When IrNi₅Zn₄ (101) (space group P4/mmm) (thickness t = 10.4 Å) is calculated with DFT (r2SCAN), the surface energy σ is 2.11 J/m^2.
When Ga₂AlSb₃ (100) (space group Cmc2₁) (thickness t = 6.5 Å) is calculated with DFT (r2SCAN), the surface energy σ is 0.51 J/m^2.
We ran DFT-LDA on Ag₈Sn₃ (100) (space group C2/m) (thickness t = 13.6 Å) (remark: doubtful: it includes the strain energy of another functional's geometry) and found that its surface energy σ is 1.01 J/m^2.
When SrCo₂GeP (100) (space group I4mm) (thickness t = 5.7 Å) is calculated with r2SCAN+rVV10 (remark: doubtful: it includes the strain energy of another functional's geometry), the surface energy σ is 1.69 J/m^2.
We ran SOGGA on the (001) surface of CaBi2O4 (space group C2/m) (12.2 Å film) (remark: doubtful: it includes the strain energy of another functional's geometry) and found that its surface energy σ is 0.26 J/m^2.
When RhGa₃ (100) (space group P4₂/mnm) (thickness t = 6.5 Å) is calculated with PET-MAD-S 1.6 (machine-learned potential), the surface energy σ is 1.45 J/m^2.
When CoPt₃ (100) (space group I4/mmm) (thickness t = 5.7 Å) is calculated with DFT (PBEsol), the surface energy σ is 2.38 J/m^2.
We ran hybrid DFT (HSE06) on Zr₆CuTe₂ (101̄0) (space group P6̄2m) (thickness t = 19.7 Å) (remark: doubtful: it includes the strain energy of another functional's geometry) and found that its surface energy σ is 1.47 J/m^2.
We ran mBEEF on Ge₂Te₃ (112̄0) (space group R3̄m) (thickness t = 6.1 Å) (remark: doubtful: it includes the strain energy of another functional's geometry) and found that its surface energy σ is 0.29 J/m^2.
When the (101) surface of CaZr4Zn5 (space group P4/mmm) (13.2 Å film) is calculated with DFT (r2SCAN), the surface energy σ is 1.71 J/m^2.
When the (110) surface of Ba5CaMg4 (space group P4/mmm) (12.2 Å film) is calculated with hybrid DFT (HSE06) (remark: doubtful: it includes the strain energy of another functional's geometry), the surface energy σ is 0.39 J/m^2.
When Pb₃ZnSTe₃ (010) (space group Amm2) (thickness t = 11.8 Å) is calculated with DFT (PBEsol), the surface energy σ is 0.29 J/m^2.
We ran DFT (PBEsol) on ordered GaP₀.₆As₀.₄ (100) (space group C2) (thickness t = 13.1 Å) and found that its surface energy σ is 1.14 J/m^2.
We ran PET-MAD-S 1.6 (machine-learned potential) on NbPd (101) (space group P4/mmm) (thickness t = 13.8 Å) and found that its surface energy σ is 2.25 J/m^2.
We ran DFT-LDA on the (010) surface of Y3Au4Ga2 (space group C2/m) (9.0 Å film) (remark: doubtful: it includes the strain energy of another functional's geometry) and found that its surface energy σ is 1.62 J/m^2.
When the (001) surface of V5Al2 (space group C2/m) (13.2 Å film) is calculated with PET-OMat-S (machine-learned potential), the surface energy σ is 2.36 J/m^2.